Simulation summary

With PBEsol, we obtain for Ag2CuRu in P4mm, tetragonal a c-axis unscreened plasma energy of 4.189 eV, a ρ0λ averaged over transport directions of 7.179 10⁻¹⁶ Ω m², an ab-plane ρ × λ of 5.690 10⁻¹⁶ Ω m², a ρλ along the c-axis of 15.06 10⁻¹⁶ Ω m², a ν_VRH of 0.366 and a polycrystalline longitudinal elastic wave velocity vl of 4.636 km s⁻¹.
With PBEsol, we obtain for ordered Hf0.5Zr0.5N in P4/mmm, tetragonal a c-axis unscreened plasma energy of 9.097 eV, a ρ0λ averaged over transport directions of 6.497 10⁻¹⁶ Ω m², an ab-plane ρ × λ of 6.508 10⁻¹⁶ Ω m², a ρλ along the c-axis of 6.475 10⁻¹⁶ Ω m², a relative energy vs. the P63/mmc polymorph of 37.99 meV/atom and a ν_VRH of 0.253.
Calculations on YScCu in I4mm, tetragonal (constrained to the YScAg lattice) with r2SCAN (remark: doubtful: two programs disagree under PBEsol) yield a c-axis unscreened plasma energy of 2.500 eV, an ab-plane ρ × λ of 18.98 10⁻¹⁶ Ω m² and a ρλ along the c-axis of 22.01 10⁻¹⁶ Ω m².
With r2SCAN, we obtain for Y2SnN in R-3m, rhombohedral (remark: doubtful) a c-axis unscreened plasma energy of 2.168 eV and a ρλ along the c-axis of 58.64 10⁻¹⁶ Ω m².
Calculations on Sc2ZrN3 in P-3m1, trigonal with r2SCAN (remark: doubtful: two programs disagree under PBEsol) yield a c-axis unscreened plasma energy of 3.544 eV.
With r2SCAN, we obtain for SrPd2Ga3 in P6/mmm, hexagonal (remark: doubtful) a c-axis unscreened plasma energy of 5.465 eV.
With PBEsol, we obtain for ScSb in P63/mmc (remark: doubtful) a c-axis unscreened plasma energy of 2.280 eV.
With r2SCAN, we obtain for RuCoNiAl3 in P4mm, tetragonal (remark: doubtful) a c-axis unscreened plasma energy of 3.503 eV.
With r2SCAN, we obtain for MoAgPt in I4mm, tetragonal (constrained to the MoRhPt lattice) (remark: doubtful) a c-axis unscreened plasma energy of 4.630 eV.
Calculations on HfTiZnIn in P4mm, tetragonal with PBEsol (remark: doubtful) yield a c-axis unscreened plasma energy of 2.284 eV.
Calculations on Cu3Ag in I4/mmm (on the lattice of Pd3Ag) with PBEsol (remark: doubtful) yield a c-axis unscreened plasma energy of 8.424 eV.
Calculations on CaAuSi3 in I4mm (on the lattice of CaCuSi3) with PBEsol (remark: doubtful) yield a c-axis unscreened plasma energy of 3.215 eV and a ρλ along the c-axis of 36.83 10⁻¹⁶ Ω m².
Calculations on SrMgCu2 in R3m, rhombohedral with PBEsol (remark: doubtful) yield a c-axis unscreened plasma energy of 3.765 eV and a ρλ along the c-axis of 21.00 10⁻¹⁶ Ω m².
Calculations on IrAu2 in I4/mmm, tetragonal with r2SCAN yield a c-axis unscreened plasma energy of 5.158 eV, a ρ0λ averaged over transport directions of 8.704 10⁻¹⁶ Ω m², an ab-plane ρ × λ of 7.542 10⁻¹⁶ Ω m² and a ρλ along the c-axis of 12.58 10⁻¹⁶ Ω m².
Calculations on BaScPd2Ga2 in P-3m1, trigonal with r2SCAN (remark: doubtful) yield a c-axis unscreened plasma energy of 2.263 eV.
With PBEsol, we obtain for RuCuAl in I4mm, tetragonal a c-axis unscreened plasma energy of 4.245 eV, a ρ0λ averaged over transport directions of 7.600 10⁻¹⁶ Ω m², an ab-plane ρ × λ of 6.363 10⁻¹⁶ Ω m², a ρλ along the c-axis of 12.44 10⁻¹⁶ Ω m², a ν_VRH of 0.341 and a polycrystalline longitudinal elastic wave velocity vl of 5.809 km s⁻¹.
Calculations on Ti3Sn in I4/mmm, tetragonal with SOGGA (remark: doubtful) yield a c-axis unscreened plasma energy of 3.026 eV and a ρλ along the c-axis of 13.49 10⁻¹⁶ Ω m².
With PBEsol, we obtain for Hf2GaC in R3m, rhombohedral a c-axis unscreened plasma energy of 1.722 eV, a ρ0λ averaged over transport directions of 19.81 10⁻¹⁶ Ω m², an ab-plane ρ × λ of 14.20 10⁻¹⁶ Ω m², a ρλ along the c-axis of 94.57 10⁻¹⁶ Ω m², a relative energy vs. the P63/mmc polymorph of 31.65 meV/atom and a ν_VRH of 0.215.
With r²SCAN+D3(BJ), we obtain for Pd3Ag in I4/mmm (remark: doubtful) a c-axis unscreened plasma energy of 4.034 eV.
With r2SCAN, we obtain for MoGe in P4/nmm, tetragonal (remark: doubtful) a c-axis unscreened plasma energy of 2.960 eV.
With PBEsol, we obtain for Ba2CuZnAl2 in P-6m2, hexagonal (remark: doubtful) a c-axis unscreened plasma energy of 2.702 eV and a ρλ along the c-axis of 19.88 10⁻¹⁶ Ω m².
With r2SCAN, we obtain for YZr2Cu in P4mm (remark: doubtful) a c-axis unscreened plasma energy of 2.046 eV.
With PBEsol, we obtain for Sr2MgLi in P4mm (remark: doubtful) a c-axis unscreened plasma energy of 2.831 eV.
With PBEsol, we obtain for HfAgSn in P63mc, hexagonal (remark: doubtful) a c-axis unscreened plasma energy of 4.577 eV.